r2SCAN gives Rb2AuF [R-3m] (remark: without LO-TO splitting) a top zone-centre optical mode of 164 1/cm. HSE06 predicts that ZrAuAl [P63/mmc] (uniaxial [11-20] strain of +3%) (remark: without LO-TO splitting) has a top zone-centre optical mode of 324 1/cm. GFN1-xTB (tight binding) gives ordered AlP0.5As0.5 [P3m1] (under biaxial strain of +2.4% in the (0001) plane, other dimensions fixed) (remark: without LO-TO splitting) a top zone-centre optical mode of 366 1/cm. PBEsol gives Zn2InNO2 [Cmc21] (remark: without LO-TO splitting) a top zone-centre optical mode of 589 1/cm. MACE-MPA-0 (machine-learned potential) gives VFeF6 [R-3] (+2% biaxial strain in the (0001) plane, other dimensions held) (remark: without LO-TO splitting) a top zone-centre optical mode of 506 1/cm. GAM gives ordered In0.6Al0.4P0.2Sb0.8 [R3m] (+2% biaxial strain parallel to (0001)) (remark: without LO-TO splitting) a top zone-centre optical mode of 403 1/cm. LDA gives Sr2TeBr2 [R-3m] (+1.5% uniaxial strain along [0001]) (remark: without LO-TO splitting) a top zone-centre optical mode of 163 1/cm. LDA gives CoN [F-43m] (-4.5% uniaxial strain along [110], other dimensions held) (remark: without LO-TO splitting) a top zone-centre optical mode of 724 1/cm.